Calculated properties

Q: What does LDA give for Ga2S2Se3 (Cm, #8) (remark: doubtful: it includes the strain energy of another functional's geometry)?
A: The enthalpy of mixing ΔH_mix from the I4/m end members Ga2Se5 and Ga2S5 is 3.512 meV atom⁻¹.

Q: What does HSE06 give for Ga2S4Se (I4/m, #87) (remark: doubtful: the cell and its end members may not have kept one structure)?
A: The enthalpy of mixing ΔH_mix from the I4/m end members Ga2Se5 and Ga2S5 is -82.99 meV atom⁻¹.